Simulation summary

r²SCAN gives a Zn atom (bonded to 4 O; 2.45 Å from the defect) at interstitial H (charge -1; as a hydroxyl; nearest metals Zn at 2.5 Å, Zn at 2.6 Å, Zn at 2.6 Å, In at 2.7 Å and In at 2.7 Å) in amorphous oxide of In and Zn in the atomic ratio 1:2 (remark: not checked against measurements; a learned potential made the glass; it may ionize in a larger cell; metals trap two of the electrons, and in HSE06 such forms are almost never as stable as charge +1; includes a lasting rearrangement of the glass; without the cell's charged background, about 0.2 eV higher per unit of positive charge; with the core hole its sign may differ) a ΔE_B(Zn 1s, initial state) with respect to the pristine-film Zn average of -0.10 eV and an initial-state ΔBE(Zn 1s) vs. the same atom without the defect of -0.27 eV.

r²SCAN predicts that a Zn atom (bonded to 5 O; to 6 O without the defect; 2.67 Å from the defect) at an O vacancy holding one H (charge +1; as H on metal; the missing O was bonded to 2 In and 2 Zn; nearest metals In at 1.8 Å, In at 2.1 Å, Zn at 2.4 Å, Zn at 2.7 Å and Zn at 2.9 Å) in amorphous In-Ga-Zn oxide (In:Ga:Zn = 5:1:6) (remark: not checked against measurements; a learned potential made the glass; includes a lasting rearrangement of the glass; without the cell's charged background, about 0.2 eV higher per unit of positive charge; with the core hole its sign may differ) has a ΔE_B(Zn 1s, initial state) with respect to the pristine-film Zn average of 0.14 eV and an initial-state ΔBE(Zn 1s) vs. the same atom without the defect of 0.38 eV.